InGaPSb in P3m1, No. 156 | LDA | V/N 26.4 A^3/atom
Nb2VS6 in Cm | HSE06+D3(BJ) | V/N 17.8 A^3/atom
SrZrPt$_2$ in P4/mmm, No. 123 | PBEsol | V/N 21.2 A^3/atom
Fr$_5$HF$_4$ in I4/m, No. 87 | PBEsol | V/N 28.9 A^3/atom